DFT results

At the r²SCAN level, trigonal Hf<sub>3</sub>CsB<sub>9</sub> (P-3m1) shows a formation energy of -0.5 eV/atom.
According to r²SCAN+rVV10, K2Na6ThTe6 (R-3) has a formation energy of -1.2 eV/atom.
At the r²SCAN level, tetragonal PdRe<sub>4</sub>Ta<sub>2</sub>Ti<sub>3</sub> (P4/mmm) shows a formation energy of -0.5 eV/atom.
At the HSE level, RbNb3Mo2O14 (R-3m) shows a formation energy of -2.4 eV/atom.
According to r²SCAN, tetragonal ordered LiMg<sub>0.5</sub>Zn<sub>0.5</sub>P (I-42d) has a formation energy of -0.8 eV/atom.
At the r²SCAN level, hexagonal CsC<sub>6</sub> (P6/mmm) shows a formation energy of -0.1 eV/atom.
According to r²SCAN+rVV10, RbTm5S8 (C2/m) has a formation energy of -2.3 eV/atom.
At the r²SCAN+rVV10 level, tetragonal ordered Cd<sub>0.5</sub>Zn<sub>0.5</sub>SiAs<sub>2</sub> (I-4) shows a formation energy of -0.2 eV/atom.
According to r²SCAN, monoclinic GaCdHgAgS<sub>4</sub> (Pc) has a formation energy of -0.6 eV/atom.
At the r²SCAN level, rhombohedral Ti<sub>13</sub>Sc<sub>3</sub>C<sub>8</sub> (R-3m) shows a formation energy of -0.7 eV/atom.
According to r²SCAN+rVV10, orthorhombic Mg<sub>4</sub>Ag<sub>3</sub>Ca<sub>3</sub>F<sub>17</sub> (Pmc2<sub>1</sub>) has a formation energy of -3.4 eV/atom.
According to r²SCAN, Li3Ti3Ta5Co8Si8 (R3m) has a formation energy of -0.6 eV/atom.
According to r²SCAN+D4, rhombohedral Mo<sub>6</sub>TiS<sub>14</sub>Br<sub>12</sub> (R-3m) has a formation energy of -0.8 eV/atom.
According to r²SCAN, rhombohedral CoFe<sub>5</sub>HfSc<sub>2</sub> (R-3m) has a formation energy of -0.2 eV/atom.
At the r²SCAN level, orthorhombic Cd<sub>5</sub>Pd<sub>2</sub> (Ibam) shows a formation energy of -0.3 eV/atom.
At the r²SCAN level, Fe2VAl (R3m) shows a formation energy of -0.2 eV/atom.
At the r²SCAN level, NaCaP (P-62m) shows a formation energy of -1.0 eV/atom.
According to r²SCAN+rVV10, monoclinic NiMgO<sub>3</sub> (C2/m) has a formation energy of -1.8 eV/atom.
At the r²SCAN+U level, orthorhombic TiGeO<sub>4</sub> (Pmma) shows a formation energy of -2.6 eV/atom.
At the r²SCAN level, tetragonal CaCdBeSO<sub>4</sub>F<sub>4</sub> (I-4m2) shows a formation energy of -2.7 eV/atom.
At the r²SCAN level, tetragonal HfCaBa<sub>2</sub>H<sub>2</sub>O<sub>4</sub> (P4/mbm) shows a formation energy of -2.6 eV/atom.
According to r²SCAN+U, trigonal PtNiBa<sub>2</sub>O<sub>6</sub> (P31m) has a formation energy of -1.8 eV/atom.
According to r²SCAN+rVV10, tetragonal ordered In<sub>0.75</sub>Al<sub>0.25</sub>Se (I-42m) has a formation energy of -0.7 eV/atom.
At the r²SCAN level, monoclinic Ga<sub>4</sub>TaZr (C2/m) shows a formation energy of -0.4 eV/atom.
According to r²SCAN, hexagonal Al<sub>3</sub>RuSc<sub>2</sub> (P6<sub>3</sub>/mmc) has a formation energy of -0.7 eV/atom.
According to r²SCAN, SnB4O7 (P2/c) has a formation energy of -2.3 eV/atom.
At the r²SCAN+U level, orthorhombic NiCsO<sub>2</sub>F (Cmcm) shows a formation energy of -1.4 eV/atom.
At the r²SCAN level, monoclinic Al<sub>12</sub>Au<sub>5</sub>Si (C2/m) shows a formation energy of -0.4 eV/atom.
According to HSE, CuPt-ordered GaAs<sub>0.5</sub>P<sub>0.5</sub> has a formation energy of -0.5 eV/atom.
According to r²SCAN, hexagonal Nb<sub>3</sub>CaO<sub>6</sub> (P6<sub>3</sub>22) has a formation energy of -2.8 eV/atom.
At the r²SCAN level, Zr3N4 (I4132) shows a formation energy of -1.7 eV/atom.
At the HSEsol level, triclinic CdAg<sub>12</sub>Ca<sub>5</sub>Te<sub>12</sub> (P-1) shows a formation energy of -0.7 eV/atom.